Computed values

Crystal  Symmetry  Functional  Formation energy [eV/atom]
Y3Rh2AgIn3  P-62m, hexagonal  r²SCAN+rVV10  -0.73